First-principles data

[r2SCAN+U] Sr₂GaO₅B (space group C2): theoretical energy band gap = 2.9 eV
[r2SCAN+U] barium cobalt iron oxide Ba₂CoFeO₆ (space group R3̄m): theoretical energy band gap = 0.7 eV
[r2SCAN+rVV10] rubidium scandium iodide RbScI₃ (space group P6₃/mmc): theoretical energy band gap = 0.0 eV
[HSE06] La₂CI₂ (space group R3̄m): theoretical energy band gap = 0.9 eV
[HSE06] Pb2IBrF2 (space group P4mm): theoretical energy band gap = 3.0 eV
[GW (G0W0 from r2SCAN)] LaB₃C₃ clathrate, start: r²SCAN: theoretical energy band gap = 1.3 eV
[DD-r2SCANH with spin-orbit coupling] potassium scandium gallium oxide K₃Sc₂GaO₆ (space group C2/m): theoretical energy band gap = 6.9 eV
[HSE06] lanthanum tin selenide La₂SnSe₄ (space group I4̄2d): theoretical energy band gap = 1.9 eV